DFT results

cubic HgCd3Se4 (space group P-43m) / HSE06 (remark: doubtful: it includes the strain energy of another functional's geometry) / alloy formation enthalpy from the F-43m parent compounds HgSe and CdSe 3.709 meV atom⁻¹